Co2(HPO2S)(HPO3)·2H2O (space group Pca21); r2SCAN+rVV10; V/N 11.2 Å3/atom
TiSb2 (space group I4/mcm), (312) surface; r²SCAN; surface energy 0.91 J m⁻²